Calculated properties

When Ge3BrI5 (P3m1) is calculated with HSE06@PBE, the calculated min. direct gap is 2.393 eV.